tetragonal Hf4PtZn in P4/mmm, No. 123 was studied in PBEsol, where its elastic stiffness c33 equals 149.7 GPa, its elastic stiffness c44 equals 89.76 GPa, its orientationally averaged unscreened plasma frequency equals 3.853 eV, its Drude plasma frequency for light polarized in the basal plane equals 4.076 eV, its c-axis Drude plasma frequency equals 3.364 eV and its ρ × λ (directional average) equals 14.26 10⁻¹⁶ Ω m².

Within r²SCAN+D3(BJ), monoclinic Sb2SO6 in C2/c, No. 15 (remark: without LO-TO splitting) is found to have a maximum zone-center phonon frequency (no LO-TO splitting) of 1185 cm^-1.